Benchmark for CoPSe (Pbca)

### Density
| source | value | notes |
|---|---|---|
| r²SCAN+rVV10 | 6.41 g/cm³ | calculated |
| PBEsol | 6.56 g/cm³ | calculated |
| r2SCAN | 6.352 g/cm³ | calculated |
| HSE06 | 6.422 g/cm³ | calculated |
| lab | 6.39 g/cm³ | pararammelsbergite type, 298 K, X-ray density |